Compound & Symmetry & Case & Method & Remark & Principal ¹⁷O hyperfine value (smallest in size) [MHz] & Principal ¹⁷O hyperfine value (middle in size) [MHz] & Principal ¹⁷O hyperfine value (largest in size) [MHz] & Core-polarization part of the isotropic ¹⁷O hyperfine coupling [MHz] \\
\hline
monoclinic HfO$_{2}$ & P2$_{1}$/c, monoclinic & Mg-Nb pair (MgHf–NbHf), charge 0, spin 1/2, about C1 symmetry, nucleus: O with 2 Hf at 2.00 to 2.01 Å and 1 Mg at 2.11 Å, 2.72 Å from the atom with the most spin & HSE06 & this charge is never the stable one & -0.06 & 0.13 & -20.0 & 5.42 \\